Calculated properties

Task: estimate the HSE06 ΔSCF on r2SCAN+rVV10 geometries result for a surface O atom (bonded to Ga, and to C of the adsorbate; 0.3 Å above the adsorbate-free surface's top heavy atom) beside intact adsorbed C2H4 on clean amorphous InGaZnO₄ surface (adsorption density 0.86 nm⁻²) (remark: its lab check passed, but had no case like this; one small patch, and a learned potential made the glass; a bond of the surface opens).
Answer: O 1s binding energy (referenced to the vacuum level of the adsorbate-free surface, calibrated to one measured line) 536.51 eV and O 1s relative binding energy (substrate line set to zero) 0.46 eV

Q: What does PBEsol give for a 5-atom Ir cluster on Ag(111) (lowest form found, unreacted with the surface) (remark: the same calculation in r2SCAN+rVV10 missed its lab check; rests on an intact structure that is metastable against reacting with the surface; the program warned about an electronic state)?
A: The average adatom–adatom binding energy per atom of the cluster, isolated-adatom reference (positive = attractive) is 2.10 eV, the binding energy of one atom to the rest of the adsorbed cluster, relative to an isolated adatom (positive if bound) is 2.65 eV, the formation energy per atom with respect to bulk metal is 2.41 eV, the Eb = (E_slab + n E_atom − E_cluster/slab)/n is 5.97 eV and the fragmentation energy into adsorbed clusters of 3 and 2 atoms is 3.62 eV.

Task: estimate the optB88-vdW//rev-vdW-DF2 result for the dissociation of Ta(NH₂)* into Ta(NH)* and H* on N-terminated ε-TaN(101̄1) (remark: the same calculation in rev-vdW-DF2 missed its lab check).
Answer: activation barrier relative to the adsorbed reactant 0.96 eV

Task: estimate the CCSD(T)//ωB97X-D3(BJ) result for the gas-phase dissociative electron attachment e⁻ + GaH2Ph → GaHPh⁻ + H (remark: not checked against measurements).
Answer: thermodynamic threshold (T = 0 K) 2.08 eV